DFT results

Formula	Space group	System	Functional	Remark	Result
HfC	Fm-3m, No. 225	Cd diffusing by the vacancy mechanism, occupying the Hf lattice site, associated with a missing Hf atom	r2SCAN	not checked against measurements; a lower resting form isn't counted; a lower path may be missing; activation energies built on it missed their lab check	barrier to long-range 3D migration 4.40 eV; E_saddle,max (solute hops) − E_min (solute–vacancy pair) 3.52 eV
antiparallel vdW heterojunction of 1L PtS2 on 1L HfS2 during interlayer slip from AbC-AcB to AbC-BaC	-	anion positions in capital letters, lowest plane first, strained to remove the lattice mismatch	optB86b-vdW	not checked against measurements	peak interlayer shear stress out of AbC AcB stacking 395 MPa